First-principles data

Crystal; Symmetry; System; Method; Remark; Result
Bi4Ge3O12; I-43d; Ag substituting for Ge, 1 in 6; HLE17; -; "total spin moment per cell 0.999 μB; largest single-site spin moment (m_max) 0.086 μB"
NbPtCu4; F-43m; Zn substituting for Cu, 1 in 16; DFT-r2SCAN; -; "a 6.768 Å; average distance from the dopant site to its 6 nearest neighbors 2.394 Å; volume change per atom 0.545 %"
rhombohedral In2S5Zn2; R3m, No. 160; P atom occupying a S lattice site (next to 1 Zn), sublattice concentration 1/20; HISS; doubtful; total spin moment per cell 1 μB
trigonal Cu2P2Sn; P-3m1, No. 164; (10-11) face, 5.9 Å thin film; SOGGA; -; calculated electronic band gap 0.0 eV
CdCN2; R-3m; -; DFT-HSE06; -; calculated electronic band gap 3.6 eV
SrVO3; P21/m; (010) surface, 4.0 Å film; DFT-PBEsol; -; VBM depth below vacuum 2.7 eV
trigonal Hf4S2Se5Te; P3m1, No. 156; neutral vacant S site (site 1 of 2), cell size N_atoms = 48; MS0; -; D(E) averaged from about 0.4 eV below to about 0.4 eV above EF 0.231 states/eV per atom
La3Zn2Sn2; Immm; (100) surface, 8.9 Å film; r2SCAN+SOC; -; D(E) averaged from about 0.2 eV below to about 0.2 eV above EF 1.036 states/eV per atom
monoclinic C4HfNbTi2; Cm, No. 8; (010) face, 4.7 Å thin film; GAM; doubtful: it includes the strain energy of another functional's geometry; surface energy per unit area 3.3 J/m^2
orthorhombic CrNb2Zr; Cmmm, No. 65; -; DFT-HSE06; -; cell volume per atom 18 Å3/atom
hexagonal Ni3Ta; P6_3/mmc, No. 194; Mo atom occupying a Ta lattice site, sublattice concentration 1/6; optB88-vdW; doubtful: it includes the strain energy of another functional's geometry; ΔE_sub 1.2 eV
monoclinic Pb5STe4; C2/m, No. 12; (010) face, 9.0 Å thin film; r2SCAN+rVV10; -; VBM depth below vacuum 4.8 eV